At the HSE06-D3(BJ)//r2SCAN+rVV10 level, the reaction [C2H3O2]* + Ru(EtCp)(dmpd) → dmpd* + [C2H3O2]Ru(EtCp) (Ru(EtCp)(dmpd) = (2,4-dimethylpentadienyl)(ethylcyclopentadienyl)ruthenium) at a full inhibitor layer of acetic acid (bound by AcOH + OH* → C2H3O2* + H2O; 0.7 per nm²) on methylated amorphous SiO2 with 2.8 Si-CH3/nm² and 1.4 OH/nm² (model of SiOCH) (1.45 nm² of surface per supercell) (remark: not checked against measurements; a higher saddle may lie on the way; from a constrained structure, not a true saddle; one patch of a glass that a learned potential made; the slab may have a lower form) shows a transition-state energy relative to the separated reactants of 3.51 eV and an activation barrier from the adsorbed state of 4.29 eV.